First-principles data

In2Al2PSb3 (P1, triclinic), As substitutional on Sb (site 1 of 3), substitution level 1/12 by SevenNet-l3i5 (machine-learned potential) => substitution energy -0.3 eV
gallium antimonide, S substitutional on Sb, substitution level 1/16 by LDA (remark: doubtful: it includes the strain energy of another functional's geometry) => substitution energy -0.1 eV
Ag2ZnSnS3Te (P1, triclinic), P substitutional on S (site 2 of 2), substitution level 1/15 by r2SCAN => substitution energy 1.5 eV
YRe4Si2 (P4_2/mnm, tetragonal), Ga substitutional on Si, substitution level 1/8 by HSE06 => substitution energy 1.3 eV
CoNi3Al4 (P4/mmm, tetragonal), Fe substitutional on Co, substitution level 1/8 by r2SCAN+rVV10 => substitution energy 0.7 eV
Zr3Fe (Cmcm, orthorhombic), Ru substitutional on Fe, substitution level 1/6 by MS1 (remark: doubtful: it includes the strain energy of another functional's geometry) => substitution energy -0.8 eV
K2SrCd2O4 (C2/m), Ba substituting for K, 1 in 6 by PBEsol => substitution energy -1.8 eV
Ca2ScRh7P3 (I-4m2, tetragonal), Ti substitutional on Ca, substitution level 1/4 by HSE06 => substitution energy 0.6 eV